DFT results

Crystal  Space group  System  Functional  Electrons' conductivity mass on HSE06's bands [mₑ]
BeP2  P21/c, #14  carriers: electrons  a thermal average over PBEsol's bands (fitted to HSE06's)  0.493